Simulation summary

| Formula | Symmetry | Theory | Reflectivity for light of wavelength 450 nm [%] | Reflectivity for light of wavelength 550 nm [%] | Reflectivity for light of wavelength 633 nm [%] | Reflectivity for light of wavelength 650 nm [%] |
|---|---|---|---|---|---|---|
| La3PtZn3 | Imm2 | r²SCAN | 48 | 60 | 61 | 62 |
| KNpS3 | Pm-3m | r²SCAN+rVV10 | 26 | 23 | 25 | 26 |
| Co2RhSi2 | P4/mbm | r²SCAN | 38 | 40 | 41 | 42 |
| ScMg2Ni | I4/mmm | r²SCAN | 51 | 52 | 52 | 53 |